[r2SCAN+SOC] PdTeSe in #11, (010) face, film thickness 9.8 Å: work function = 4.73 eV
[HSE06] NbSe2 in #194: density of states within about 0.4 eV of the Fermi level = 0.523 states/eV per atom
[r²SCAN] HfN in P63/mmc, (10-10) surface, 5.4 Å film: surface energy = 2.12 J/m²
[r²SCAN] PtLa6Se3S2 in #2, neutral platinum-on-lanthanum antisite (PtLa) (next to 2 Pt, 1 S and 3 Se), 36-atom simulation cell, with respect to the elemental phases: defect formation energy = 2.33 eV
[SCAN+rVV10] MoAl2 in Cmcm, (001) surface, 9.2 Å film: work function = 4.39 eV
[r²SCAN] Pd3MnCa2As4 in #115, neutral manganese-on-palladium antisite (MnPd) (4-fold site), cell size N_atoms = 30: mean outward shift of the defect site's first shell of neighbours = -0.036 Å, largest shift of a host atom = 0.101 Å
[HSE06] Ca3Sr4 in #139, (101) face, film thickness 9.1 Å (remark: doubtful: it includes the strain energy of another functional's geometry): surface energy = 0.40 J/m²
[OFR2] Cu2SrO3 in #65, cerium substituting for strontium (CeSr), 1-in-6 replacement (remark: doubtful: it includes the strain energy of another functional's geometry): substitution energy = -2.06 eV
[optB88-vdW] PtSbSe in #31: density of states within about 0.2 eV of the Fermi level = 0.497 states/eV per atom
[HSE06] AlMoSb in #107, (100) face, film thickness 3.4 Å: calculated band gap = 0.00 eV
[MACE-MPA-0 (machine-learned potential)] Al5Cu3Ir2 in #12: shear modulus (Hill average) = 65.35 GPa, Young's modulus (Hill average) = 166.4 GPa, Poisson's ratio (Hill average) = 0.273, longitudinal speed of sound in a polycrystal = 5.107 km/s, transverse speed of sound in a polycrystal = 2.852 km/s, elastic Debye temperature = 386.1 K
[LDA] GaCoGe in #129, (100) face, film thickness 9.8 Å: density of states within about 0.2 eV of the Fermi level = 0.525 states/eV per atom, largest spin moment on one atom = 0.001 μB